LaIrSbO6 (space group P312), -3% biaxial strain in the (0001) plane / LDA (VWN) / magnetic moment 0.1 μB/atom